At the r2SCAN+rVV10 level, the (100) surface of KOH·4H2O [P21/c] (ending in H over OH2) shows a cleavage energy of 39.2 meV/Å², an empty surface states below conduction bottom of 0.50 eV and a tensile surface stress averaged over directions of 0.4 N/m.
At the r2SCAN+rVV10 level, a (0001) slab of strontium subnitride (Sr$_2$N) [R$\bar{3}$m, No. 166] (Sr-terminated, with N beneath) shows a cleavage energy of 57.7 meV/Å² and a tensile surface stress averaged over directions of -0.2 N/m.
At the r2SCAN+rVV10 level, a (001) slab of indium monofluoride (InF) [P4/nmm, No. 129] (In-terminated, with 2 F beneath) shows a cleavage energy of 31.6 meV/Å² and a tensile surface stress averaged over directions of 0.0 N/m.
At the r2SCAN+rVV10 level, a (101) slab of antimony sulfide (Sb$_2$S$_3$) [P2$_1$/m, No. 11] (S-terminated, with Sb beneath) shows a cleavage energy of 24.4 meV/Å² and a tensile surface stress averaged over directions of 0.0 N/m.
According to r2SCAN+rVV10, the (001) C$_6$H$_8$CdN$_{10}$O$_4$ surface [C2/c, No. 15] (H-terminated, with H, C, a half layer of N, O, CNH, C, 2 N and H beneath) has a cleavage energy of 27.4 meV/Å², an empty surface states below conduction bottom of 0.19 eV and a tensile surface stress averaged over directions of 0.1 N/m.
According to r2SCAN+rVV10, the (0001) ordered GaSe$_{0.5}$S$_{0.5}$ surface [P$\bar{3}$m1, No. 164] (Se-terminated, with Ga beneath) has a cleavage energy of 16.5 meV/Å² and a tensile surface stress averaged over directions of 0.0 N/m.
According to r2SCAN+rVV10, the (001) InS$_4$Sb surface [P2/m, No. 10] (terminated by 2 S, with InSb beneath) has a cleavage energy of 18.3 meV/Å² and a tensile surface stress averaged over directions of 0.1 N/m.
At the r2SCAN+rVV10 level, the (0001) surface of hexagonal GaTe [P63/mmc] (ending in Te over Ga) shows a cleavage energy of 15.0 meV/Å² and a tensile surface stress averaged over directions of 0.0 N/m.